cubic BaZrO3 (Pm-3m) by HSE06@PBE → calculated band gap 4.98 eV; vs lab value: band gap 5.3 eV (cubic perovskite)
Ga4AsP3 (P-43m), +2.4% uniaxial strain along [110] by HSE06@PBE → calculated band gap 1.74 eV; vs lab value: GaP0.75As0.25 (alloy, F-43m): band gap 2.12 eV (300 K, indirect, single-crystal epitaxial film, optical measurement)